How well do first-principles methods describe Cs2AgYCl6 (Fm-3m)?

Lattice constant a: calculated: DFT (PBEsol) 10.57 Å; DFT (PBE) 10.84 Å; r2SCAN meta-GGA 10.71 Å | expt.: 10.693 Å (elpasolite (cubic K2NaAlF6 type), powder X-ray diffraction); 10.698 Å (cubic elpasolite (K2NaAlF6 type))